Computed values

SevenNet-0 (machine-learned potential) gives Li$_{4}$H$_{8}$O$_{4}$BrCl$_{3}$ (No. 6) a formation energy referenced to the Cmcm phases of LiH$_{2}$OCl and LiH$_{2}$OBr of 0.851 meV/atom.